Simulation summary

r²SCAN run on La3PBr3 (I4_132) finished: formation energy from the elements = -1.99 eV/atom
PBEsol run on YZr5N4 (C2/m) finished: formation energy from the elements = -1.53 eV/atom
r²SCAN run on dolomite-type CaSn(BO3)2 finished: formation energy from the elements = -2.63 eV/atom
r2SCAN+rVV10 run on carbon subsulfide (Cmce) finished: formation energy from the elements = 0.66 eV/atom
r²SCAN run on Yb3Ge5 (P-62m) finished: formation energy from the elements = -0.66 eV/atom
r2SCAN+rVV10 run on Hf2MoO6 (P2_1/c), no spin finished: formation energy from the elements = -3.18 eV/atom
r²SCAN run on Hg15Cd16MoO16Se16 (P1) finished: formation energy from the elements = -0.63 eV/atom
r²SCAN run on Pt4Au5 (I4/mmm) finished: formation energy from the elements = 0.06 eV/atom
r²SCAN run on TbPd2Ge (Pnma) finished: formation energy from the elements = -0.95 eV/atom
r²SCAN run on Sr2LaAu3 (Cmmm) finished: formation energy from the elements = -0.81 eV/atom
r2SCAN+rVV10 run on CuPt(CN)4 (Cmcm) finished: formation energy from the elements = 0.33 eV/atom
PBE0 run on Ba17Ca9MnO27 (P3m1) finished: formation energy from the elements = -2.62 eV/atom
r²SCAN run on Sr2Hf3O8 (C2/m) finished: formation energy from the elements = -3.62 eV/atom
r2SCAN+rVV10 run on La3AsO (Pm-3m) finished: formation energy from the elements = -1.74 eV/atom
r2SCAN+rVV10 run on AgTeSe (P2/c) finished: formation energy from the elements = -0.03 eV/atom
PBEsol run on La2Pt4B (P2_1/m) finished: formation energy from the elements = -0.92 eV/atom